At the r2SCAN with HSE06 band edges level, a vanadium dopant on a C site in CN$_4$Si$_2$ (#41) (Δμ_V = -2.71 eV, Δμ_C = 0 eV, relative to the elemental phases) (remark: the host itself is unstable; the chemical potentials are unsure; not converged with the cell's size; not checked against measurements) shows an E$_{form}$ at the VBM (q = +1) of 1.51 eV, an E$_{form}$ at the VBM (q = 0) of 3.99 eV, an E$_{form}$ at the VBM (q = -1) of 7.77 eV, an E$_{form}$ at the VBM (q = -2) of 11.82 eV and a formation energy ΔE$_f$ with the Fermi level at the center of the bandgap of 3.99 eV. At the r2SCAN with HSE06 band edges level, a vanadium dopant on a Ti site in rhombohedral BaO$_3$Ti (#160) (optimal growth conditions for doping, V at -0.26 eV and Ti at -2.14 eV on a chemical-potential scale where the pure elements are 0) (remark: not checked against measurements) shows an E$_{form}$ at the VBM (q = +1) of -2.17 eV, an E$_{form}$ at the VBM (q = 0) of 0.35 eV, an E$_{form}$ at the VBM (q = -1) of 3.14 eV, an E$_{form}$ at the VBM (q = -2) of 6.24 eV and a formation energy ΔE$_f$ with the Fermi level at the center of the bandgap of -0.19 eV.